[DFT-r2SCAN] CuGeIrRh in F-43m: volume = 13.2 Å³ per atom